GGA-PBE predicts that orthorhombic LiCu2TaSe4 [#28] has a magnetization M of 0.0 μB per atom.
r2SCAN+rVV10 predicts that UNF2 [Cmcm] (remark: the magnetic order is undecided) has a magnetization M of 0.2 μB per atom.
r2SCAN+U predicts that rhombohedral NiCo2TeO6 [#146] has a magnetization M of 0.0 μB per atom.
r2SCANh gives Sr2InNbO6 [Fm-3m] a magnetization M of 0.0 μB per atom.
r2SCAN+rVV10 gives orthorhombic BaAg2SiTe4 [#23] a magnetization M of 0.0 μB per atom.
r2SCAN+U predicts that monoclinic CuV2O6 (copper metavanadate) [#6] has a magnetization M of 0.0 μB per atom.
r²SCAN predicts that cubic TlBa2SbO6 [#225] has a magnetization M of 0.0 μB per atom.
r2SCAN+U gives orthorhombic MnBr2 (manganese bromide) [#58] a magnetization M of 0.0 μB per atom.
r²SCAN gives CoFe2V3O8 [R-3m] a magnetization M of 0.3 μB per atom.
GGA-PBE gives monoclinic Mg2MoO5 [#15] a magnetization M of 0.0 μB per atom.
r²SCAN predicts that tetragonal GdNiIrSi2 [#119] has a magnetization M of 1.6 μB per atom.
r²SCAN gives CdMnS2 [Pna21] a magnetization M of 0.0 μB per atom.
r2SCAN+rVV10 predicts that tetragonal Tl2CuNiF6 [#127] has a magnetization M of 0.0 μB per atom.
r2SCAN+U gives MnTiO4 [P-421m] a magnetization M of 0.0 μB per atom.
r²SCAN predicts that tetragonal ZrTiAs [#129] has a magnetization M of 0.0 μB per atom.
r2SCAN+rVV10 gives Bi2O3 [P-421c] a magnetization M of 0.0 μB per atom.